Task: estimate the HSE06 on r2SCAN geometries result for an O atom (bonded to 1 In, 1 Ga and 1 Zn; to 1 In, 1 Ga and 2 Zn without the defect; 2.42 Å from the defect) at an O vacancy holding one H (charge +1; as H on metal; the missing O was bonded to 3 In and 1 Ga; nearest metals In at 2.2 Å, Ga at 2.3 Å, In at 2.3 Å, In at 2.7 Å and Ga at 3.6 Å) in InGaZnO4 in the amorphous state (remark: such values missed their lab check; a learned potential made the glass).
Answer: C_Q(¹⁷O) 5.51 MHz

Task: estimate the HSE06 result for the B(Si) defect in α-quartz SiO2.
Answer: shortest B–O bond length, q = +3 1.25 Å, displacement of B from the lattice site in charge state +3 1.19 Å, shortest B–O bond length, q = 0 1.41 Å, displacement of B from the lattice site in charge state 0 0.16 Å, shortest B–O bond length, q = -1 1.46 Å and displacement of B from the lattice site in charge state -1 0.04 Å